Computed values

r²SCAN predicts that Nb₄Pt (Fmmm) has an electronic DOS in a window of about ±0.2 eV centered on the Fermi energy of 1.035 states/eV per atom.
GGA-PBEsol gives Y₅Pd₄Ga (P4/mmm) an electronic DOS in a window of about ±0.2 eV centered on the Fermi energy of 0.599 states/eV per atom, an isotropic shear modulus μ (Hill approximation) of 34.68 GPa, a polycrystalline Young's modulus (Hill) of 92.53 GPa, an elastic tensor component C11 of 143.3 GPa, an elastic tensor component C12 of 65.46 GPa and an elastic tensor component C13 of 74.09 GPa.
GGA-PBEsol gives the (010) ordered Hf₀.₅Ti₀.₅N surface (Pmmn) (8.7-Å-thick slab) an electronic DOS in a window of about ±0.2 eV centered on the Fermi energy of 0.420 states/eV per atom.
r²SCAN gives the (11-20) RhCo₃Pt surface (R3m) (7.8-Å-thick slab) an electronic DOS in a window of about ±0.2 eV centered on the Fermi energy of 0.924 states/eV per atom, a DOS spin polarization near EF of -53.10 % and a largest atomic spin magnetic moment of 2.158 μ_B.
N12 predicts that a slab model of the (001) surface of ScVSb (thickness: approx. 13 Å, indexing: ordered cell) has an electronic DOS in a window of about ±0.2 eV centered on the Fermi energy of 0.875 states/eV per atom.
rev-vdW-DF2 gives the (110) CaPtZn₃ surface (Cmcm) (20.5-Å-thick slab) an electronic DOS in a window of about ±0.2 eV centered on the Fermi energy of 0.395 states/eV per atom.
r²SCAN+SOC predicts that the (0001) ScPd₃Au₃ surface (R-3) (9.3-Å-thick slab) has an electronic DOS in a window of about ±0.2 eV centered on the Fermi energy of 0.402 states/eV per atom.
MVS predicts that Ti4AuC2Sb (P-6m2) has an electronic DOS in a window of about ±0.2 eV centered on the Fermi energy of 0.594 states/eV per atom.
TM predicts that RhPdNiAl (F-43m) has an electronic DOS in a window of about ±0.2 eV centered on the Fermi energy of 1.053 states/eV per atom, a ⟨vF⟩ of 1.732 10⁵ m/s, a DOS spin polarization near EF of -75.44 % and a largest atomic spin magnetic moment of 0.713 μ_B.
vdW-DF3-opt1 predicts that the (110) RuRhAlSi surface (F-43m) (6.2-Å-thick slab) has an electronic DOS in a window of about ±0.2 eV centered on the Fermi energy of 0.548 states/eV per atom.
vdW-DF3-opt1 gives the (110) surface of TaNbW2 (P4/mmm) (9.1 Å film) an electronic DOS in a window of about ±0.2 eV centered on the Fermi energy of 0.867 states/eV per atom.
LDA (VWN) predicts that a sheet of PuBr3 (Cmcm) (2 layers) (remark: doubtful) has an electronic DOS in a window of about ±0.2 eV centered on the Fermi energy of 2.817 states/eV per atom and a DOS spin polarization near EF of 100 %.
HSEsol gives the (110) SnCoGe surface (F-43m) (10.4-Å-thick slab) (remark: doubtful) an electronic DOS in a window of about ±0.2 eV centered on the Fermi energy of 0.412 states/eV per atom.
GGA-PBEsol predicts that the (100) BaPd₂GaSb surface (P4/nmm) (6.9-Å-thick slab) has an electronic DOS in a window of about ±0.2 eV centered on the Fermi energy of 0.831 states/eV per atom.
r²SCAN predicts that the (110) MnPdAl₂ surface (P4/mmm) (6.0-Å-thick slab) has an electronic DOS in a window of about ±0.2 eV centered on the Fermi energy of 0.520 states/eV per atom, a DOS spin polarization near EF of -35.90 % and a largest atomic spin magnetic moment of 3.568 μ_B.
rev-vdW-DF2 predicts that the (010) ordered Hf₀.₅Zr₁.₅N surface (Amm2) (15.2-Å-thick slab) has an electronic DOS in a window of about ±0.2 eV centered on the Fermi energy of 0.669 states/eV per atom.
GGA-PBEsol gives the (110) NiAu₄ surface (I4/m) (8.9-Å-thick slab) an electronic DOS in a window of about ±0.2 eV centered on the Fermi energy of 0.554 states/eV per atom.
HSE gives the (100) MnCo surface (Pmma) (11.6-Å-thick slab) an electronic DOS in a window of about ±0.2 eV centered on the Fermi energy of 0.640 states/eV per atom.
vdW-DF3-opt1 predicts that the (110) Zr₄Al surface (I4/m) (5.0-Å-thick slab) has an electronic DOS in a window of about ±0.2 eV centered on the Fermi energy of 1.479 states/eV per atom.
HSE predicts that a (010) film of Au3In2Sn (about 8 Å thick (on the ordered crystal's own axes), with Sb for the outermost In) (remark: doubtful) has an electronic DOS in a window of about ±0.2 eV centered on the Fermi energy of 0.343 states/eV per atom.
GGA-PBEsol gives the (11-20) TaCoNiSi₃ surface (R3m) (9.6-Å-thick slab) an electronic DOS in a window of about ±0.2 eV centered on the Fermi energy of 0.377 states/eV per atom.
LDA gives Dy₂CuGa (P4/mmm) (remark: not the ground state) an electronic DOS in a window of about ±0.2 eV centered on the Fermi energy of 6.600 states/eV per atom, a ⟨vF⟩ of 0.442 10⁵ m/s, a DOS spin polarization near EF of -89.17 % and a largest atomic spin magnetic moment of 4.654 μ_B.
GGA-PBEsol predicts that a slab model of the (001) surface of TaPt₂ (thickness ≈ 10 Å, Pd substituted for the outermost Pt) has an electronic DOS in a window of about ±0.2 eV centered on the Fermi energy of 0.782 states/eV per atom.
GGA-PBEsol gives the (11-20) CoAg₃Cu₂ surface (P3m1) (5.4-Å-thick slab) an electronic DOS in a window of about ±0.2 eV centered on the Fermi energy of 0.482 states/eV per atom and a largest atomic spin magnetic moment of 1.818 μ_B.